The (101) surface of Cs8(SH)4(SeH)3F [Pm] was studied in r2SCAN+rVV10, where its specific surface energy equals 0.23 J m⁻².
Al₁₉VTe₁₀S₂₀(0 1 0) [No. 1] was studied in r2SCAN+rVV10 (remark: may be polar), where its specific surface energy equals 0.71 J m⁻².
Within DFT (r2SCAN), the (115) surface of Be2Ga2Al4O11 [C2/c] is found to have a specific surface energy of 1.60 J m⁻².
The (1 1 3) face of Fe-Co-Pt-Al compound Fe₂Co₄Pt₉Al [No. 123] was studied in DFT (r2SCAN), where its specific surface energy equals 2.00 J m⁻².
Within DFT (r2SCAN), the (0 1 1) face of Cu₄S₃ (copper sulfide) [No. 18] is found to have a specific surface energy of 0.48 J m⁻².
The (1 1 2) face of Pt-Zn-Ga compound Pt₇ZnGa₄ [No. 99] was studied in DFT (r2SCAN), where its specific surface energy equals 1.12 J m⁻².
The (11-20) surface of Zr15Ag2Hg2Sb [R-3c] was studied in r2SCAN+rVV10, where its specific surface energy equals 2.07 J m⁻².
InSn₂Te₂I(1 0 0) [No. 63] was studied in r2SCAN+rVV10, where its specific surface energy equals 0.29 J m⁻².
orthorhombic BaF₂(1 0 2) [No. 62] was studied in DFT (r2SCAN), where its specific surface energy equals 0.47 J m⁻². Measurements on BaF2 (phase not stated) find a surface energy of 0.28 J/m² (78 K).
The (112̄3) face of Ca-Al compound CaAl₃ [No. 194] was studied in DFT (r2SCAN), where its specific surface energy equals 0.94 J m⁻².
The (0 0 1) face of Ni-Cd-Ga-Bi compound Ni₄CdGa₃Bi [No. 129] (no spin) was studied in DFT (PBEsol), where its specific surface energy equals 0.31 J m⁻².
The (1 0 0) face of Cu₂HfI₆ (copper hafnium iodide) [No. 14] was studied in r2SCAN+D4, where its specific surface energy equals 0.08 J m⁻².
CaMnTeO₆(101̄3) [No. 149] was studied in r2SCAN+U (remark: may be polar), where its specific surface energy equals 1.24 J m⁻².
Within DFT (r2SCAN), TlAgMg₂₄Cd₆O₃₂(0 1 1) [No. 8] (remark: may be polar) is found to have a specific surface energy of 1.71 J m⁻².
The (2 1 2) face of Zr-Ga-Al compound ZrGa₂Al [No. 123] was studied in DFT (r2SCAN), where its specific surface energy equals 1.04 J m⁻².
The (011̄2) face of Sc₄Co₇Ge (scandium cobalt germanide) [No. 164] was studied in DFT (r2SCAN), where its specific surface energy equals 1.80 J m⁻².
The (010) surface of La4Si4O13 [Pc] was studied in DFT (r2SCAN) (remark: perhaps lowered by a distortion), where its specific surface energy equals 1.48 J m⁻².
ilmenite-type MgSnO₃(101̄4) [No. 148] was studied in DFT (r2SCAN), where its specific surface energy equals 1.31 J m⁻².
Within DFT (r2SCAN), the (0001) face of V-Ru-Ir compound VRu₃Ir₂ [No. 189] is found to have a specific surface energy of 2.70 J m⁻².
The (112̄3) face of NbMnCo₃Si (niobium manganese cobalt silicide) [No. 160] was studied in DFT (r2SCAN), where its specific surface energy equals 2.49 J m⁻².
The (10-11) surface of Ba2Pd3Ag14 [R-3m] was studied in DFT (r2SCAN), where its specific surface energy equals 0.88 J m⁻².
Within DFT (r2SCAN), the (10-11) surface of Nb5NiGe3 [P63/mcm] is found to have a specific surface energy of 2.18 J m⁻².
Within DFT-LDA, the (0 5 1) face of Zr-In-Al-Sn compound Zr₅In₇Al₅Sn₃ [No. 22] is found to have a specific surface energy of 1.25 J m⁻².
The (1 0 3) face of Hf-Fe-Co compound HfFeCo [No. 74] was studied in DFT (r2SCAN), where its specific surface energy equals 2.50 J m⁻².
Ga₂SiO₄(1 1 0) [No. 33] was studied in DFT (r2SCAN), where its specific surface energy equals 0.59 J m⁻².
KSrRh₃PtBi₄(0 1 1̄) [No. 2] was studied in r2SCAN+rVV10, where its specific surface energy equals 0.80 J m⁻².
The (010) surface of TiGeSi [Fdd2] was studied in DFT (r2SCAN), where its specific surface energy equals 1.84 J m⁻².
Within r2SCAN+rVV10, the (0001) face of Bi₂S (bismuth sulfide) [No. 164] is found to have a specific surface energy of 0.15 J m⁻².
The (110) surface of CaPd2Ga2 [Fddd] was studied in DFT (r2SCAN), where its specific surface energy equals 0.93 J m⁻².
The (01-11) surface of Cu5Be10Co3Ga2O10 [P3m1] was studied in DFT (r2SCAN) (remark: perhaps lowered by a distortion), where its specific surface energy equals 1.60 J m⁻².
Within DFT (PBEsol), the (101̄1) face of AuReN₂ (gold rhenium nitride) [No. 194] is found to have a specific surface energy of 2.23 J m⁻².
The (1 0 0) face of In₇AlAs₈ (indium aluminum arsenide) [No. 216] was studied in r2SCAN+rVV10, where its specific surface energy equals 0.88 J m⁻².